First-principles data

DFT-r2SCAN predicts that neutral interstitial hydrogen in AlPd3 in #127 (32-atom cell) has an electronic density of states near the Fermi level (within about 0.4 eV) of 0.464 states/eV per atom.
vdW-DF-C09 predicts that Ru substituting for Ni (site 1 of 3) in Pt5Ni3Si8 in Pm (1 in 6) has an electronic density of states near the Fermi level (within about 0.4 eV) of 0.248 states/eV per atom.
MS-B86bl predicts that Hf3S4Te2 in #156 has an electronic density of states near the Fermi level (within about 0.4 eV) of 0.210 states/eV per atom.
r²SCAN-L gives GeRh5Sc6 in #71 an electronic density of states near the Fermi level (within about 0.4 eV) of 0.496 states/eV per atom.
DFT-r2SCAN predicts that neutral antisite hafnium on the cobalt sublattice in CoHfIn5 in #123 (28-atom cell) has an electronic density of states near the Fermi level (within about 0.4 eV) of 0.501 states/eV per atom.
DFT-r2SCAN gives CoNi6Pt in #187 an electronic density of states near the Fermi level (within about 0.4 eV) of 1.296 states/eV per atom, a spin polarisation near the Fermi level of -75.97 % and a maximum spin magnetic moment on a single atom of 2.096 Bohr magnetons.
HISS predicts that gold at the silver position in AgSnY2 in #123 (1 in 8) has an electronic density of states near the Fermi level (within about 0.4 eV) of 0.558 states/eV per atom.
vdW-DF-cx gives P substituting for N (site 4 of 5) in Al2B5N5As2 in R3m (20% P) an electronic density of states near the Fermi level (within about 0.4 eV) of 0.090 states/eV per atom.